| Crystal | Space group | Method | Ratio of the largest to the intermediate plasma frequency (r2SCAN) |
|---|---|---|---|
| Zr2HCl6 | Amm2 | r2SCAN | 11.3 |